| Compound | Case | Theory | Remark | Result |
|---|---|---|---|---|
| β-Si₃N₄(0001) slab carrying 6.0 OH and 6.0 NH surface groups per nm² | reaction Ru(acac)2(CO)2 → Ru(acac)2(CO)* + CO (Ru(acac)2(CO)2 = bis(acetylacetonato)dicarbonylruthenium), 1.50 nm² slab cell, gas phase at 10 Pa | transition-state theory on optB88-vdW//r2SCAN+rVV10 | r2SCAN+rVV10 missed its lab check on sticking probabilities; a lower path may exist; the saddle may be that of another motion; the slab has a lower form; with estimated vibrations | log10 of net reaction events per site per second at 150 °C, disregarding competing reactions -14.5; log10 of net reaction events per site per second at 250 °C, disregarding competing reactions -12.2; log10 of net reaction events per site per second at 350 °C, disregarding competing reactions -10.7; log10 of net reaction events per site per second at 450 °C, disregarding competing reactions -9.5 |
| bare ruthenium(0001) | reaction phenol → C6H5O* + H* (by C-H scission), 1.01 nm² slab cell, gas phase at 10 Pa | transition-state theory on r2SCAN+rVV10 | this method missed its lab check on sticking probabilities; assumes that the H is carried off; with estimated vibrations | log10 of net reaction events per site per second at 150 °C, disregarding competing reactions 4.1; log10 of net reaction events per site per second at 250 °C, disregarding competing reactions 4.4; log10 of net reaction events per site per second at 350 °C, disregarding competing reactions 4.3; log10 of net reaction events per site per second at 450 °C, disregarding competing reactions 4.3 |
| amorphous SiO₂ surface with an OH density of 4.1 nm⁻² | reaction O-H* + SiMe2Cl2 → O-SiMe2Cl* + HCl (SiMe2Cl2 = dichlorodimethylsilane), 1.45 nm² slab cell, gas phase at 10 Pa | transition-state theory on HSE06-D3(BJ)//r2SCAN+rVV10 | r2SCAN+rVV10 missed its lab check on sticking probabilities; one patch of a glass that a learned potential made; the adsorbed and transition states count from slightly different forms of the surface; the reference surface relaxed to a lower form; the slab has a lower form | log10 of net reaction events per site per second at 150 °C, disregarding competing reactions -4.5; log10 of net reaction events per site per second at 250 °C, disregarding competing reactions -3.8; log10 of net reaction events per site per second at 350 °C, disregarding competing reactions -3.3; log10 of net reaction events per site per second at 450 °C, disregarding competing reactions -3.0 |
| amorphous Si₂N₂O (1.7 NH₂/nm², 3.4 OH/nm², 3.4 NH/nm²) | reaction N-H* + Ge2H6 → N-GeH2(GeH3)* + H2, 1.18 nm² slab cell, gas phase at 10 Pa | transition-state theory on ωB97M-V//r2SCAN+rVV10 | r2SCAN+rVV10 missed its lab check on sticking probabilities; its edge-sharing tetrahedra may be unusually reactive; one patch of a glass that a learned potential made; the slab has a lower form; with estimated vibrations | log10 of net reaction events per site per second at 150 °C, disregarding competing reactions -18.1; log10 of net reaction events per site per second at 250 °C, disregarding competing reactions -14.8; log10 of net reaction events per site per second at 350 °C, disregarding competing reactions -12.5; log10 of net reaction events per site per second at 450 °C, disregarding competing reactions -10.9 |
| amorphous Ta₂O₅ surface with an OH density of 4.7 nm⁻² | reaction O-H* + Hf(NMe2)4 → O-Hf(NMe2)3* + HNMe2 (Hf(NMe2)4 = tetrakis(dimethylamido)hafnium) at a full inhibitor layer of trimethoxy(propyl)silane (bound by Si(nPr)(OMe)3 + H* → SiC5H13O2* + CH4O; 1.6 per nm²), 1.27 nm² slab cell, gas phase at 10 Pa | transition-state theory on rev-vdW-DF2//r2SCAN+rVV10 | not checked against measurements; one patch of a glass that a learned potential made; other bonds change too; the slab has a lower form; with estimated vibrations | log10 of net reaction events per site per second at 150 °C, disregarding competing reactions 3.7; log10 of net reaction events per site per second at 250 °C, disregarding competing reactions 1.8; log10 of net reaction events per site per second at 350 °C, disregarding competing reactions 0.5 |
| bare copper(111) | reaction [C2H3O2]* + HfCl4 → Cl* + [C2H3O2]HfCl3* at a full inhibitor layer of acetic acid (bound by AcOH → C2H3O2* + ½ H2; 6.7 per nm²), less one molecule per cell,, 1.48 nm² slab cell, gas phase at 10 Pa | transition-state theory on r2SCAN+rVV10 | not checked against measurements; a higher saddle may lie on the way; from a constrained structure, not a true saddle; the product can fall back, so it assumes a further step that takes 1 s; with estimated vibrations | log10 of net reaction events per site per second at 150 °C, disregarding competing reactions -4.5; log10 of net reaction events per site per second at 250 °C, disregarding competing reactions -3.7; log10 of net reaction events per site per second at 350 °C, disregarding competing reactions -3.1 |
| Cu2O(100) with 5.6 bridging OH per nm² (a model of copper's native oxide) | reaction O-H* + WF6 → O-WF5* + HF, 1.43 nm² cell, gas at 10 Pa | transition-state theory on r2SCAN+rVV10 | this method missed its lab check on sticking probabilities | log10 of net reaction events per site per second at 150 °C, disregarding competing reactions 2.5; log10 of net reaction events per site per second at 250 °C, disregarding competing reactions 2.0; log10 of net reaction events per site per second at 350 °C, disregarding competing reactions 1.7; log10 of net reaction events per site per second at 450 °C, disregarding competing reactions 1.5 |
| bare molybdenum(110) | reaction [C2H5O]* + Mo(CO)6 → [C2H5O]Mo(CO)5* + CO at a full inhibitor layer of ethanol (bound by EtOH → C2H5O* + ½ H2; 5.9 per nm²), 1.54 nm² slab cell, gas phase at 10 Pa | transition-state theory on optB88-vdW//r2SCAN+rVV10 | not checked against measurements; from a constrained structure, not a true saddle; the separated products may be too high; the top may be a constrained point on the way into the layer; with estimated vibrations | log10 of net reaction events per site per second at 150 °C, disregarding competing reactions -21.5; log10 of net reaction events per site per second at 250 °C, disregarding competing reactions -18.0; log10 of net reaction events per site per second at 350 °C, disregarding competing reactions -15.6 |
| bare W(110) | reaction WCl5 → WCl4* + Cl* at a full inhibitor layer of butanethiol (bound by BuSH → C4H9* + S* + ½ H2; 2.7 per nm²), 1.48 nm² cell, gas at 10 Pa | transition-state theory on r2SCAN+rVV10 | not checked against measurements; from a constrained structure, not a true saddle; the adsorbed precursor is ionized, so this holds only at about one per cell; the inhibitors move aside, over an unknown barrier; the product can fall back, so it assumes a further step that takes 1 s; the rate leaves out the wait in a deeper state, so may be far too fast; the top may be a constrained point on the way into the layer; with estimated vibrations | log10 of net reaction events per site per second at 250 °C, disregarding competing reactions 4.1; log10 of net reaction events per site per second at 400 °C, disregarding competing reactions 4.0; log10 of net reaction events per site per second at 550 °C, disregarding competing reactions 1.5 |
| amorphous Al₂O₃ surface with an OH density of 7.2 nm⁻² | reaction [C5H9O2]* + MoCl5 → Cl* + [C5H9O2]MoCl4 at a full inhibitor layer of pivalic acid (bound by tBuCOOH + OH* → C5H9O2* + H2O; 3.6 per nm²), less one molecule per cell,, 1.11 nm² slab cell, gas phase at 10 Pa | transition-state theory on optB88-vdW//r2SCAN+rVV10 | not checked against measurements; from a constrained structure, not a true saddle; one patch of a glass that a learned potential made; the slab has a lower form; with estimated vibrations | log10 of net reaction events per site per second at 250 °C, disregarding competing reactions -4.1; log10 of net reaction events per site per second at 400 °C, disregarding competing reactions -3.7; log10 of net reaction events per site per second at 550 °C, disregarding competing reactions -3.5 |
| TiN(100) (clean surface) | reaction Ru(dmbd)(CO)3 → Ru(dmbd)(CO)2* + CO* (Ru(dmbd)(CO)3 = tricarbonyl(2,3-dimethylbutadiene)ruthenium) at a full inhibitor layer of butanal (bound by butanal → C4H7O* + ½ H2; 5.6 per nm²), 1.78 nm² slab cell, gas phase at 10 Pa | transition-state theory on rev-vdW-DF2//r2SCAN+rVV10 | not checked against measurements; a higher saddle may lie on the way; from a constrained structure, not a true saddle; the inhibitors move aside, over an unknown barrier; the product can fall back, so it assumes a further step that takes 1 s; the true top may be higher; with estimated vibrations | log10 of net reaction events per site per second at 150 °C, disregarding competing reactions -44.7; log10 of net reaction events per site per second at 250 °C, disregarding competing reactions -39.3; log10 of net reaction events per site per second at 350 °C, disregarding competing reactions -35.6 |
| amorphous HfO2 with 6.7 OH per nm² | reaction C3H7Cl2OSi* + H* → C3H8Cl2OSi at a full inhibitor layer of trichloro(propyl)silane (bound by Si(nPr)Cl3 + H* → SiC3H7Cl2* + HCl; 2.5 per nm²), 1.19 nm² cell | transition-state theory on HSE06-D3(BJ)//r2SCAN+rVV10 | r2SCAN+rVV10 missed its lab check on layers' densities and losses; one patch of a glass that a learned potential made; the loss may only thin the layer | log10 of net reaction events per site per second at 150 °C, disregarding competing reactions -11.9; log10 of net reaction events per site per second at 250 °C, disregarding competing reactions -6.0; log10 of net reaction events per site per second at 350 °C, disregarding competing reactions -2.0; log10 of net reaction events per site per second at 450 °C, disregarding competing reactions 0.8 |
| amorphous MoO3 with 4.1 OH per nm² (a model of molybdenum's native oxide) | reaction O-H* + MoO2Cl2 → O-MoO2Cl* + HCl at a full inhibitor layer of butylphosphonic acid (bound by BuPO3H2 + OH* → PC4H10O3* + H2O; 3.4 per nm²), less one molecule per cell,, 1.46 nm² cell, gas at 10 Pa | transition-state theory on HSE06-D3(BJ)//r2SCAN+rVV10 | not checked against measurements; from a constrained structure, not a true saddle; one patch of a glass that a learned potential made; the products lie above the transition state; the reference layer relaxed to a lower form; with estimated vibrations | log10 of net reaction events per site per second at 250 °C, disregarding competing reactions -3.3; log10 of net reaction events per site per second at 400 °C, disregarding competing reactions -2.8; log10 of net reaction events per site per second at 550 °C, disregarding competing reactions -2.4 |
| Si(100)-(2×1):H with one H per dimer atom | reaction Si-H* + RuCp2 → Si-Ru(C5H5)* + CpH (RuCp2 = bis(cyclopentadienyl)ruthenium), 1.18 nm² slab cell, gas phase at 10 Pa | transition-state theory on r2SCAN+rVV10 | this method missed its lab check on sticking probabilities | log10 of net reaction events per site per second at 150 °C, disregarding competing reactions -15.9; log10 of net reaction events per site per second at 250 °C, disregarding competing reactions -12.3; log10 of net reaction events per site per second at 350 °C, disregarding competing reactions -10.1; log10 of net reaction events per site per second at 450 °C, disregarding competing reactions -8.6 |
| Ge(100)-(2×1):H with one H per dimer atom | reaction Ge-H* + GeCl4 → Ge-Cl* + GeHCl3, 1.28 nm² slab cell, gas phase at 10 Pa | transition-state theory on r2SCAN+rVV10 | this method missed its lab check on sticking probabilities; with estimated vibrations | log10 of net reaction events per site per second at 150 °C, disregarding competing reactions -9.7; log10 of net reaction events per site per second at 250 °C, disregarding competing reactions -7.7; log10 of net reaction events per site per second at 350 °C, disregarding competing reactions -6.4; log10 of net reaction events per site per second at 450 °C, disregarding competing reactions -5.4 |
| hydroxylated monoclinic ZrO2(-111), with 4.5 bridging OH per nm² | reaction [C4H9O]* + Ru(tmm)(CO)3 → [C4H9O]Ru(tmm)(CO)2* + CO (Ru(tmm)(CO)3 = tricarbonyl(trimethylenemethane)ruthenium) at a full inhibitor layer of butanal (bound by butanal + H* → C4H9O*; 3.0 per nm²), 1.33 nm² cell, gas at 10 Pa | transition-state theory on rev-vdW-DF2//r2SCAN+rVV10 | not checked against measurements; an unconfirmed saddle; the separated products may be too high; with estimated vibrations | log10 of net reaction events per site per second at 150 °C, disregarding competing reactions -21.6; log10 of net reaction events per site per second at 250 °C, disregarding competing reactions -17.5; log10 of net reaction events per site per second at 350 °C, disregarding competing reactions -14.8 |